First-principles data

| Formula | Symmetry | System | Theory | Result |
|---|---|---|---|---|
| lithium palladium oxide Li2PdO2 | Immm | temperature: 300 K | r2SCAN meta-GGA | median speed of heat-carrying phonons along the highest-κ direction 3.5 km/s; median lifetime of the phonons responsible for heat conduction along the easiest heat-flow direction 7.6 ps |
| Sc3AsTe3 | P6_3/m | temperature: 600 K | r²SCAN+rVV10 | median speed of heat-carrying phonons along the highest-κ direction 1.5 km/s; median lifetime of the phonons responsible for heat conduction along the easiest heat-flow direction 5.7 ps |
| strontium copper zinc arsenide Sr3Cu2Zn2As4 | P-3m1 | temperature: 300 K | r2SCAN meta-GGA | median group speed of heat-carrying modes in the direction of poorest heat conduction 1.8 km/s; median lifetime of phonons carrying heat along the worst-conducting direction 27 ps |
| 1T-palladium ditelluride | - | temperature: 300 K | r²SCAN+rVV10 | median speed of heat-carrying phonons along the highest-κ direction 1.4 km/s; median lifetime of the phonons responsible for heat conduction along the easiest heat-flow direction 12 ps |
| Cr2F5 | C2/c | at 300 K | r²SCAN+U | median group speed of heat-carrying modes in the direction of poorest heat conduction 1.7 km/s; median lifetime of phonons carrying heat along the worst-conducting direction 2.6 ps |
| rubidium lanthanum selenide RbLaSe4 | P4/nbm | temperature: 300 K | r²SCAN+rVV10 | median group speed of heat-carrying modes in the direction of poorest heat conduction 1.2 km/s; median lifetime of phonons carrying heat along the worst-conducting direction 13 ps |
| barium palladium rhodium oxide BaPdRhO6 | P312 | temperature: 600 K | r2SCAN meta-GGA | median group speed of heat-carrying modes in the direction of poorest heat conduction 1.7 km/s; median lifetime of phonons carrying heat along the worst-conducting direction 4.7 ps |
| RhSiTe3 | R-3 | at 300 K | r²SCAN+rVV10 | median group speed of heat-carrying modes in the direction of poorest heat conduction 1.0 km/s; median lifetime of phonons carrying heat along the worst-conducting direction 110 ps |
| Ti2InN MAX phase | - | temperature: 600 K | r2SCAN meta-GGA | median group speed of heat-carrying modes in the direction of poorest heat conduction 2.7 km/s; median lifetime of phonons carrying heat along the worst-conducting direction 21 ps |
| MgAs2O4 | P4_2/mbc | temperature: 300 K | r2SCAN meta-GGA | median speed of heat-carrying phonons along the highest-κ direction 2.7 km/s; median lifetime of the phonons responsible for heat conduction along the easiest heat-flow direction 17 ps |
| AgCoIrF6 | P-31c | at 300 K | r²SCAN+U | median speed of heat-carrying phonons along the highest-κ direction 1.3 km/s; median lifetime of the phonons responsible for heat conduction along the easiest heat-flow direction 4.8 ps |
| barium scandium aluminum sulfide Ba2ScAlS5 | Cmc2_1 | temperature: 300 K | r²SCAN+rVV10 | median speed of heat-carrying phonons along the highest-κ direction 1.6 km/s; median lifetime of the phonons responsible for heat conduction along the easiest heat-flow direction 8.5 ps |
| zinc gold fluoride ZnAuF5 | P-1 | temperature: 300 K | r2SCAN meta-GGA | median group speed of heat-carrying modes in the direction of poorest heat conduction 1.2 km/s; median lifetime of phonons carrying heat along the worst-conducting direction 4.9 ps |
| AgAl3As2Se2 | P-4m2 | temperature: 300 K | r2SCAN meta-GGA | median speed of heat-carrying phonons along the highest-κ direction 1.6 km/s; median lifetime of the phonons responsible for heat conduction along the easiest heat-flow direction 6.1 ps |
| orthorhombic germanium monosulfide | - | temperature: 600 K | r²SCAN+rVV10 | median speed of heat-carrying phonons along the highest-κ direction 1.9 km/s; median lifetime of the phonons responsible for heat conduction along the easiest heat-flow direction 4.4 ps |
| CaAl2Se4 | Cccm | at 300 K | r²SCAN+rVV10 | median group speed of heat-carrying modes in the direction of poorest heat conduction 1.6 km/s; median lifetime of phonons carrying heat along the worst-conducting direction 6.0 ps |